Computed values

According to Boltzmann equation in r²SCAN, SnGa2ZnN4 in I-42m (temperature: 300) has a mean phonon thermal conductivity at room temperature calculated with the r2SCAN functional of 75.9 W/m-K, a 300 K lattice thermal conductivity (LTC) in the lowest-κ direction from r2SCAN Boltzmann transport calculations of 74.49 W/m-K, a κ_ph anisotropy ratio (max/min, 300 K, r2SCAN-BTE) of 1.03, a mean ratio of phonon line width to phonon frequency at room temperature (DFT-BTE, r2SCAN) of 0.29 % and a proportion of κ_L due to wave-like phonon tunnelling at room temperature (Boltzmann equation, r2SCAN) of 0.15 %.
According to Boltzmann equation in r²SCAN, SnGa2ZnP4 in I-42m (temperature: 300) has a mean phonon thermal conductivity at room temperature calculated with the r2SCAN functional of 49.9 W/m-K, a 300 K lattice thermal conductivity (LTC) in the lowest-κ direction from r2SCAN Boltzmann transport calculations of 48.27 W/m-K, a κ_ph anisotropy ratio (max/min, 300 K, r2SCAN-BTE) of 1.05, a mean ratio of phonon line width to phonon frequency at room temperature (DFT-BTE, r2SCAN) of 0.42 % and a proportion of κ_L due to wave-like phonon tunnelling at room temperature (Boltzmann equation, r2SCAN) of 0.15 %.
According to Boltzmann equation in r²SCAN, MnGe3O8 in Immm (temperature: 300) (remark: without scattering by spins) has a mean phonon thermal conductivity at room temperature calculated with the r2SCAN functional of 39.3 W/m-K, a 300 K lattice thermal conductivity (LTC) in the lowest-κ direction from r2SCAN Boltzmann transport calculations of 32.14 W/m-K and a κ_ph anisotropy ratio (max/min, 300 K, r2SCAN-BTE) of 1.58.
At the Boltzmann equation in r²SCAN level, BiTlO3 in R3c (temperature: 300) shows a mean phonon thermal conductivity at room temperature calculated with the r2SCAN functional of 2.8 W/m-K, a 300 K lattice thermal conductivity (LTC) in the lowest-κ direction from r2SCAN Boltzmann transport calculations of 2.68 W/m-K, a κ_ph anisotropy ratio (max/min, 300 K, r2SCAN-BTE) of 1.06, a mean ratio of phonon line width to phonon frequency at room temperature (DFT-BTE, r2SCAN) of 5.22 % and a proportion of κ_L due to wave-like phonon tunnelling at room temperature (Boltzmann equation, r2SCAN) of 16.64 %.
At the Boltzmann equation in r²SCAN level, ReAlZnN4 in I-4 (temperature: 300) shows a mean phonon thermal conductivity at room temperature calculated with the r2SCAN functional of 30.3 W/m-K, a 300 K lattice thermal conductivity (LTC) in the lowest-κ direction from r2SCAN Boltzmann transport calculations of 26.50 W/m-K, a κ_ph anisotropy ratio (max/min, 300 K, r2SCAN-BTE) of 1.43, a mean ratio of phonon line width to phonon frequency at room temperature (DFT-BTE, r2SCAN) of 1.13 % and a proportion of κ_L due to wave-like phonon tunnelling at room temperature (Boltzmann equation, r2SCAN) of 0.32 %.
As measured, GaAs (F-43m) has a thermal conductivity of 0.46 W/(cm K) (300 K). At the Boltzmann equation in r²SCAN level, zincblende GaAs in F-43m (temperature: 300) shows a mean phonon thermal conductivity at room temperature calculated with the r2SCAN functional of 44.3 W/m-K, a 300 K lattice thermal conductivity (LTC) in the lowest-κ direction from r2SCAN Boltzmann transport calculations of 44.26 W/m-K, a κ_ph anisotropy ratio (max/min, 300 K, r2SCAN-BTE) of 1.00, a mean ratio of phonon line width to phonon frequency at room temperature (DFT-BTE, r2SCAN) of 0.47 % and a proportion of κ_L due to wave-like phonon tunnelling at room temperature (Boltzmann equation, r2SCAN) of 0.28 %.
At the Boltzmann equation in r²SCAN level, Ga2MgSiP4 in I-42m (temperature: 300) shows a mean phonon thermal conductivity at room temperature calculated with the r2SCAN functional of 29.9 W/m-K, a 300 K lattice thermal conductivity (LTC) in the lowest-κ direction from r2SCAN Boltzmann transport calculations of 27.34 W/m-K, a κ_ph anisotropy ratio (max/min, 300 K, r2SCAN-BTE) of 1.14, a mean ratio of phonon line width to phonon frequency at room temperature (DFT-BTE, r2SCAN) of 0.65 % and a proportion of κ_L due to wave-like phonon tunnelling at room temperature (Boltzmann equation, r2SCAN) of 0.47 %.
At the Boltzmann equation in r²SCAN level, SrMgTe2O6 in Pnma (temperature: 300) shows a mean phonon thermal conductivity at room temperature calculated with the r2SCAN functional of 0.94 W/m-K, a 300 K lattice thermal conductivity (LTC) in the lowest-κ direction from r2SCAN Boltzmann transport calculations of 0.64 W/m-K, a κ_ph anisotropy ratio (max/min, 300 K, r2SCAN-BTE) of 2.19, a mean ratio of phonon line width to phonon frequency at room temperature (DFT-BTE, r2SCAN) of 7.60 % and a proportion of κ_L due to wave-like phonon tunnelling at room temperature (Boltzmann equation, r2SCAN) of 50.00 %.